According to r²SCAN, an O atom (bonded to 1 In and 2 Ga; 2.90 Å from the defect) at an O vacancy holding one H (charge +1; as H on metal; the missing O was bonded to 2 In and 1 Ga; nearest metals Ga at 1.8 Å, In at 2.3 Å, In at 2.4 Å, Ga at 3.3 Å and In at 3.4 Å) in a-InGaZnO₄ (low density, 5.24 g/cc) (remark: not checked against measurements; a learned potential made the glass; without the cell's charged background, about 0.2 eV higher per unit of positive charge; with the core hole its sign may differ) has an initial-state contribution to the O 1s binding energy shift from the average over O atoms in the defect-free film of -0.02 eV and an initial-state contribution to the O 1s binding energy shift, referenced to the same atom with no defect present of -0.12 eV.